compound & space group & functional & result \\
\hline
NbTa7 & P4/mmm, No. 123 & GAM & atomic volume 18.3 Å³/atom \\
WCo4Cu & F-43m, No. 216 & SevenNet-l3i5 (machine-learned potential) & aggregate compressional wave velocity V_P 6.365 km/s; transverse sound velocity v_t of the polycrystalline aggregate 3.310 km/s; Debye temperature Θ_D from the average sound velocity 487.1 K \\